When one impact of a neutral 25 eV Ar atom on initially bare Si(100), with buckled dimers (p(2×2)), after adding 13.5 F per nm² (incident along the normal, aimed at a point 0.1 Å from the middle of the widest gap between the top atoms, on a line that passes 1.44 Å from F 0.5 Å below the top and 0.89 Å from Si 3.5 Å below the top, slab at 0 K) is calculated with RPBE on r²SCAN geometries (remark: not checked against measurements; a longer run might end differently; one trajectory, not a mean), the energy of the relaxed post-impact slab and all outgoing species at rest, relative to the initial slab plus the isolated projectile is 1.15 eV.